According to r²SCAN+rVV10, a neutral Ar interstitial in MnNiSe2 (P-3m1) (36-atom cell) (remark: doubtful) has an electronic DOS in a window of about ±0.4 eV centered on the Fermi energy of 0.249 states/eV per atom, a degree of spin polarisation around E$_F$ of 15.02 % and a highest spin moment of any atom of 4.351 μ_B.

At the WC level, TaCo (Cmcm) shows an electronic DOS in a window of about ±0.4 eV centered on the Fermi energy of 1.133 states/eV per atom.

At the rSCAN level, delta-Al$_3$Ni$_2$ (P-3m1) shows an electronic DOS in a window of about ±0.4 eV centered on the Fermi energy of 0.276 states/eV per atom.

At the DFT-r2SCAN level, a neutral lithium interstitial in TaNbSi$_3$C$_5$ (P3m1) (40 atoms/cell) shows an electronic DOS in a window of about ±0.4 eV centered on the Fermi energy of 0.289 states/eV per atom.

According to DFT (LDA), V$_3$Ag$_2$SbS$_6$ (P31m) has an electronic DOS in a window of about ±0.4 eV centered on the Fermi energy of 0.538 states/eV per atom.

At the DFT-r2SCAN level, lead incorporated on the tin sublattice in UNi$_4$Sn (F-43m) (sublattice concentration 1/4) shows an electronic DOS in a window of about ±0.4 eV centered on the Fermi energy of 0.962 states/eV per atom, a degree of spin polarisation around E$_F$ of 61.97 %, a total spin magnetic moment of the cell of 1.223 μ_B and a highest spin moment of any atom of 1.774 μ_B.

At the mBEEF level, TiVSi$_4$ (C2/m) shows an electronic DOS in a window of about ±0.4 eV centered on the Fermi energy of 0.410 states/eV per atom.

According to DFT-PBEsol, chlorine incorporated on the oxygen sublattice in NiAl$_2$O$_4$ (I4$_1$/amd) (sublattice concentration 1/16) has an electronic DOS in a window of about ±0.4 eV centered on the Fermi energy of 0.330 states/eV per atom, a degree of spin polarisation around E$_F$ of -95.90 %, a total spin magnetic moment of the cell of 7 μ_B and a highest spin moment of any atom of 1.484 μ_B.

At the MS1 level, germanium incorporated on the silicon sublattice in Hf$_3$Si (Pm-3n) (12.5% Ge doping) shows an electronic DOS in a window of about ±0.4 eV centered on the Fermi energy of 1.040 states/eV per atom.

According to AM05, Sc$_2$IrNi$_3$ (R-3m) has an electronic DOS in a window of about ±0.4 eV centered on the Fermi energy of 0.903 states/eV per atom.

According to DFT-r2SCAN, a neutral vacancy on the aluminum sublattice (site 3 of 3) in Ca$_2$PtPd$_3$Al$_4$ (P-4m2) (30 atoms/cell) has an electronic DOS in a window of about ±0.4 eV centered on the Fermi energy of 0.418 states/eV per atom.

According to DFT-r2SCAN, a neutral arsenic antisite on the tellurium site in Sc$_8$As$_3$PTe$_3$ (R-3m) (30 atoms/cell) has an electronic DOS in a window of about ±0.4 eV centered on the Fermi energy of 0.525 states/eV per atom.

According to TM, tin incorporated on the carbon sublattice (next to 1 Si and 3 W) in WSi$_2$C$_3$ (P3m1) (8.33% Sn doping) (remark: doubtful: the cells may differ in a second way, such as a distortion that only some of them made, so their differences needn't come from the stated change) has an electronic DOS in a window of about ±0.4 eV centered on the Fermi energy of 0.264 states/eV per atom.

According to DFT-HSE06, lanthanum incorporated on the tungsten sublattice in hexagonal WN (P-6m2) (sublattice concentration 1/18) has an electronic DOS in a window of about ±0.4 eV centered on the Fermi energy of 0.159 states/eV per atom.

At the DFT-PBEsol level, La$_{10}$ZnAgPb$_6$ (P-31m) shows an electronic DOS in a window of about ±0.4 eV centered on the Fermi energy of 1.093 states/eV per atom, a modulus of rigidity (Hill average) of 22.50 GPa, a VRH-averaged elastic modulus E of 58.84 GPa, a max. Γ phonon freq. (computed cell) of 119.0 cm-1, a ν$_{VRH}$ of 0.308 and an isotropic aggregate V$_P$ of 3.104 km s⁻¹.

According to DFT-HSE06, ordered Zr$_2$Ga$_{0.5}$Al$_{0.5}$ (P4/mcc) has an electronic DOS in a window of about ±0.4 eV centered on the Fermi energy of 0.850 states/eV per atom.

According to DFT-PBEsol, Ni8ZnSi2 (Immm) has an electronic DOS in a window of about ±0.4 eV centered on the Fermi energy of 0.825 states/eV per atom.

At the DFT (LDA) level, copper incorporated on the zinc sublattice in CaZnSi (P6$_3$/mmc) (sublattice concentration 1/8) shows an electronic DOS in a window of about ±0.4 eV centered on the Fermi energy of 0.249 states/eV per atom.

According to DFT-r2SCAN, Ca$_2$Rh$_3$Al (R-3m) has an electronic DOS in a window of about ±0.4 eV centered on the Fermi energy of 0.581 states/eV per atom.

At the DFT-r2SCAN level, aluminum incorporated on the gallium sublattice (14-fold site) in YRuGa$_3$ (Pm-3m) (sublattice concentration 1/18) shows an electronic DOS in a window of about ±0.4 eV centered on the Fermi energy of 0.400 states/eV per atom.

At the DFT-r2SCAN level, Al substituting for Zn (next to 1 W, 5 Zn and 8 Zr) in Zr4WZn3 (P4/mmm) (1 in 12) shows an electronic DOS in a window of about ±0.4 eV centered on the Fermi energy of 0.639 states/eV per atom.

According to DFT-PBEsol, In substituting for Ge (site 1 of 3) in GeSiCSn (Cm) (1 in 6) has an electronic DOS in a window of about ±0.4 eV centered on the Fermi energy of 0.138 states/eV per atom.

According to DFT-r2SCAN, Fe$_3$Co$_2$Ni$_7$ (Pm) has an electronic DOS in a window of about ±0.4 eV centered on the Fermi energy of 0.569 states/eV per atom, a degree of spin polarisation around E$_F$ of -50.17 % and a highest spin moment of any atom of 3.044 μ_B.

According to optB88-vdW, sulfur incorporated on the tellurium sublattice (site 3 of 4) in Nb$_2$MoSe$_2$Te$_4$ (P3m1) (sublattice concentration 1/16) (remark: doubtful: the cells may differ in a second way, such as a distortion that only some of them made, so their differences needn't come from the stated change) has an electronic DOS in a window of about ±0.4 eV centered on the Fermi energy of 0.606 states/eV per atom.